Compound & Space group & Method & Heat of formation [eV/atom] \\
\hline
CoZnGa & P4/nmm, no. 129 & r2SCAN meta-GGA & -0.03 \\
RbRhTe2 & R-3m, no. 166 & r2SCAN meta-GGA & -0.72 \\
Cd3BeTe4 & R3m, no. 160 & r²SCAN+rVV10 & -0.44 \\
ScZr11N16 & C2/m & r2SCAN meta-GGA & -1.74 \\
NaMg2GaTe4 & Pmn2_1, no. 31 & r²SCAN+rVV10 & -0.84 \\
MnTa3S6 & Cmc2_1, no. 36 & r²SCAN+rVV10 & -1.21 \\
Ga2Cr7Te16 & R-3m, no. 166 & r²SCAN+rVV10 & -0.32 \\
La8Ta6SiTeO32 & P1, no. 1 & r²SCANh & -3.33 \\
ordered Hf0.5Zr0.5Ir & Cmcm, no. 63 & r2SCAN meta-GGA & -1.04 \\
Mg3WO6 & R3, no. 146 & HSE06 hybrid DFT & -2.57 \\
Hf2BO & Fd-3m, no. 227 & r2SCAN meta-GGA & -1.71 \\
Ni5PtZn2 & I4/mmm, no. 139 & r2SCAN meta-GGA & -0.16 \\